DFT results

the study of adsorption in HSE06 (starting from r2SCAN's structures) predicts that YAu₃Zn₂(012) (Pmmn, no. 59) has a HSE06 ΔE_ads(H) of -0.32 eV, a CO adsorption energy (HSE06) of -0.58 eV and a HSE06 adsorption energy of H relative to that of CO of 0.26 eV.